Task: estimate the r2SCAN+rVV10, without spin-orbit coupling, averaged at 300 K, over all directions result for B1 sodium hydride.
Answer: avg. m_h* 1.56 m0